Computed values

the FeCo5(110) surface [P4/mmm, #123] (film 10.4 angstroms in thickness) was studied in HSE12, where its calculated band gap equals 0.00 eV.

Within HSEsol, the tetragonal rutile tin dioxide(101) surface (film 8.0 angstroms in thickness) is found to have a calculated band gap of 2.21 eV. In experiments on SnO2 (P42/mnm), the band gap is 3.5 eV (n-type electrode).

Within DFT (PBEsol), Hf5TiSn2Ge [Amm2, #38] is found to have a calculated band gap of 0.00 eV.

Within HSEsol, a 2D form of WReS4 [Pmmn, #59] (thickness 1 layer) is found to have a calculated band gap of 0.00 eV.

A (001)-oriented film of TaPt2 (t_film ≈ 8 Å, surface ∥ parent {11-20}_hex, Al replacing the outermost Ta) was studied in PBEsol+D3(BJ)-ATM, where its calculated band gap equals 0.00 eV.

Pt3Ni2Au [P4/mmm, #123] was studied in PBEsol+DMFT, where its calculated band gap equals 0.00 eV.

Ru2CoNi [R-3m, #166] was studied in HSE06 hybrid DFT, where its calculated band gap equals 0.00 eV.

The (110) surface of MgSc2Zn [P4/mmm] (9.4 Å film) was studied in HSE06 hybrid DFT, where its calculated band gap equals 0.00 eV.

The (010) surface of NbW [Cmmm] (11.3 Å film) was studied in rMS-RPBEl, where its calculated band gap equals 0.00 eV.

A (001)-oriented film of indium diiodide (~11 Å thick, outermost I replaced by Br) was studied in DFT (PBEsol), where its calculated band gap equals 1.85 eV.

the iridium monoboride(100) surface [P4/nmm, #129] (film 8.5 angstroms in thickness) was studied in r2SCAN meta-GGA, where its calculated band gap equals 0.00 eV.

Within HISS, the (11-20) surface of Pt3Ag [R-3m] (6.9 Å film) is found to have a calculated band gap of 0.00 eV.

ordered HfTe1.25S0.75 [Cm, #8] was studied in DFT-LDA, where its calculated band gap equals 0.00 eV.

the TiWO5(010) surface [Cm, #8] (film 3.8 angstroms in thickness) was studied in HISS, where its calculated band gap equals 5.03 eV.

Within HSE06 hybrid DFT, the TiGeO4(100) surface [C2/m, #12] (film 4.7 angstroms in thickness) is found to have a calculated band gap of 3.58 eV.

Co4Ni5 [I4/mmm, #139] was studied in HISS, where its calculated band gap equals 0.00 eV.

the Zr3Sn(111) surface [Pm-3m, #221] (film 15.3 angstroms in thickness) was studied in HSE06 hybrid DFT, where its calculated band gap equals 0.00 eV. As measured, bulk Zr3Sn (A15, Pm-3n) has a band gap of 0 eV (a metal, no gap).

the Rb2In2As2O(010) surface [C2/m, #12] (film 6.4 angstroms in thickness) was studied in r2SCAN meta-GGA, where its calculated band gap equals 0.96 eV.

TiRuSi [P-62m, #189] was studied in DFT (PBEsol), where its calculated band gap equals 0.00 eV.

Within HISS, the (100) surface of Cu7Al3 [C2/m] (19.2 Å film) is found to have a calculated band gap of 0.00 eV.

The (10-10) surface of SrAl [P63/mmc] (7.7 Å film) was studied in HSE06 hybrid DFT, where its calculated band gap equals 0.00 eV.

the ThCr2Si2-type TbFe2Ge2(100) surface [I4/mmm, #139] (film 5.9 angstroms in thickness) was studied in HSEsol, where its calculated band gap equals 0.00 eV.

Within DFT (PBEsol), ordered InTe0.5S0.5 [Pmn21, #31] is found to have a calculated band gap of 0.52 eV.

PdTeI [P42/mmc, #131] was studied in DFT-LDA, where its calculated band gap equals 0.00 eV.